Simulation summary

We ran PBEsol (partly with r²SCAN force constants) + T-matrix and Boltzmann transport on Bi incorporated on the Zn sublattice in wurtzite zinc oxide (charge +1, defect conc. 1E20 cm-3, w/o free-carrier scattering) (remark: the same calculation in r2SCAN missed its lab check on dopants that give free carriers; the defect's scattering is probably a little low) and found that its average rate of phonon scattering by defects at 1.5 THz is 280 ns⁻¹, its average rate of phonon scattering by defects at 2 THz is 61 ns⁻¹, its average rate of phonon scattering by defects at 3 THz is 52 ns⁻¹ and its average rate of phonon scattering by defects at 4 THz is 41 ns⁻¹.
We ran PBE0-D3(BJ)//ωB97X-D3(BJ) on the SiH + H⁻ channel of DEA to gaseous SiH$_2$ (remark: not checked against measurements) and found that its thermochemical threshold at 0 K is 2.50 eV.
When wurtzite GaN alloyed with Sc at 58.3% of the cation sites (stress-free, one Sc$_{28}$Ga$_{20}$N$_{48}$ SQS, most favourable unconstrained ferroelectric reversal path identified in a cell of 48 f.u.) is calculated with DFT-PBEsol (remark: not checked against measurements), the switching barrier E$_b$ is 17.9 meV per formula unit.
We ran PBE0-D3(BJ)//ωB97X-D3(BJ) on the gas-phase ion-pair formation e⁻ + Zr(NH2)2(NMe2)2 → Zr(NH2)(NMe2)2⁺ + NH2⁻ + e⁻ (remark: not checked against measurements) and found that its thermochemical threshold at 0 K is 8.88 eV.
We ran PBEsol + Boltzmann transport on orthorhombic Ca$_2$MgPd$_2$ (Immm, no. 71) (remark: the same calculation in r2SCAN missed its lab check) and found that its electron mean free path λ along a at 295 K, from the ρλ product and the phonon-limited resistivity is 22.2 nm, its b-axis electron mean free path at 295 K, ρλ/ρ$_{ph}$ is 20.4 nm, its c-axis electron mean free path at 295 K, ρλ/ρ$_{ph}$ is 21.0 nm, its a-axis electron mean free path at 295 K (current-weighted average) is 22.9 nm, its current-weighted electron MFP along b at 295 K is 21.6 nm and its λ$_e$ along c (current-weighted, T = 295 K) is 23.1 nm.
We ran LAK on r²SCAN geometries on an O atom (bonded to 2 In, 1 Ga and 1 Zn; 3.81 Å from the defect) at an O vacancy holding two H (charge +2; as one H on metal and a hydroxyl; the missing O was bonded to 1 In and 2 Ga; nearest metals Ga at 1.9 Å, Ga at 2.1 Å, In at 2.3 Å, Zn at 2.9 Å and Zn at 3.1 Å) in amorphous form of InGaZnO$_4$ (remark: such values missed their lab check; a learned potential made the glass; includes a lasting rearrangement of the glass) and found that its ¹⁷O quadrupolar coupling constant C_Q is 4.66 MHz.
When the reaction [C6H5S]* + HfCp(NMe2)3 → NMe2* + [C6H5S]Hf(C5H5)(NMe2)2 (HfCp(NMe2)3 = (cyclopentadienyl)tris(dimethylamido)hafnium) at a full inhibitor layer of benzenethiol (bound by PhSH → C6H5S* + ½ H2; 5.4 per nm²) on clean (111) facet of Cu (1.48 nm² surface unit cell) is calculated with r²SCAN+rVV10 (remark: not checked against measurements; a surface atom is drawn up, over an unknown barrier), the reaction energy to the adsorbed products, relative to the separated reactants is 1.17 eV and the ΔE$_r$ for non-interacting reactants going to non-interacting products is 2.70 eV.
When the HCOOH/Mo(110) adsorption system is calculated with r²SCAN+rVV10//rev-vdW-DF2 (remark: the same calculation in rev-vdW-DF2 missed its lab check), the surface binding energy of the adsorbate, E$_b$ (negative if bound) is -1.93 eV and the formation energy relative to H$_2$O(g), CH$_4$(g) and H$_2$(g) is 0.32 eV.
When the reaction CH3NHCHCH2* → CH3NHCCH2* + H* on Ru(0001) is calculated with RPBE//rev-vdW-DF2, the energy barrier for the surface reaction from the adsorbed initial state is 0.35 eV and the transition-state energy referenced to the vapor-phase reactant is -0.36 eV.
When a Cl atom (in Cl3Hf; bonded to Hf, and to Hf of the surface; accepting an H bond from O) of the adsorbed product of the step O-H* + HfCl4 → O-HfCl3* + HCl on hydroxylated monoclinic HfO2(001), with 7.6 bridging OH per nm² (coverage 0.95 per nm²) is calculated with PBEsol ΔSCF on r²SCAN+rVV10 geometries (remark: not checked against measurements; the product may have lower forms), the Cl 2p3/2 BE shift (reference: Cl attached to Hf in HfCl$_4$ vapor) is -1.97 eV.
When an O atom (bonded to 1 Ga and 3 Zn; 3.40 Å from the defect) at interstitial H (charge +1; as a hydroxyl; nearest metals Ga at 2.5 Å, Zn at 2.6 Å, Zn at 2.6 Å, Ga at 2.7 Å and In at 2.7 Å) in amorphous In-Ga-Zn oxide (In:Ga:Zn = 1:1:2) is calculated with DFT-r2SCAN (remark: not checked against measurements; a learned potential made the glass; without the cell's charged background, about 0.2 eV higher per unit of positive charge; with the core hole its sign may differ), the initial-state O 1s core-level binding energy shift relative to the O average in the defect-free film is -0.17 eV and the initial-state O 1s core-level binding energy shift relative to the same atom in the defect-free structure is 0.17 eV.
We ran DFT-HSE06 on C_Te defect in a free-standing GaTe monolayer (remark: not checked against measurements) and found that its formation energy when neutral (from graphite and solid Te) is 4.21 eV.
When HCl on Ir(111) with 6.8 preadsorbed Cl atoms per nm² (1.03 nm² surface supercell) is calculated with r²SCAN+rVV10//rev-vdW-DF2 (remark: the same calculation in rev-vdW-DF2 missed its lab check on clean surfaces; an adsorbed state may be short-lived), the surface binding energy of the adsorbate, E$_b$ (negative if bound) is -0.35 eV.
When the reaction Co(acac)3* → Co(CH3C(O)CHC(CH2)O)(acac)2* + H* on Co/Si-terminated CoSi(100) (acac: acetylacetonate) is calculated with rev-vdW-DF2, the C–H distance in the transition state, breaking bond is 1.65 Å, the modulus of the imaginary harmonic frequency of the transition structure on a rigid slab is 764 cm-1, the Bader charge on the adsorbate in the transition state (net) is -1.12 e and the zero-point energy contribution to the forward activation barrier is -0.13 eV.
We ran DFT-r2SCAN on orthorhombic PdSiTi (Pnma, no. 62) (r2SCAN-relaxed structure, b < a < c) and found that its ballistic conductance per unit area across the (111) plane is 0.0749 ×10¹⁵ S/m².
When splitting of chemisorbed SiFI2 into adsorbed SiI2 and a fluorine adatom on Si-terminated MoSi2(112) with the tetragonal structure is calculated with optB88-vdW//rev-vdW-DF2 (remark: not checked against measurements; a pose with a barely broken bond is lower), the energy change of the surface reaction, each species adsorbed on its own is -0.32 eV.